Calculated properties

With GGA-PBE, we obtain for a substitutional Ga impurity (GaIn) in In (indium) (I4/mmm, tetragonal) (3.7% Ga-doped) a lattice constant a of 3.445 Å, a lattice constant c of 4.571 Å, a mean distance from the doped site to its 12 nearest neighbours of 3.337 Å and a change in volume per atom of -0.961 %.
Calculations on a Pb3Cd2SeTe4(11-20) slab (R-3m, rhombohedral) (film thickness 8.8 Å) with GGA-PBE yield an ionization energy of 4.65 eV.
With GGA-PBEsol, we obtain for Sc4InN5 (C2/m, monoclinic) a volume of 11.4 Å³/atom.
With GGA-PBEsol, we obtain for Ba2SbTaO6 (P4/mmm, tetragonal) a volume of 14.9 Å³/atom.